Simulation summary

- orthorhombic Rb₂SnBr₃I₃ (Fmm2, #42): DFT (r2SCAN) electron effective mass 0.33 m_e
- tetragonal ZnSc₂Se₄ (I4̄2m, #121): DFT (LDA) electron effective mass 1.44 m_e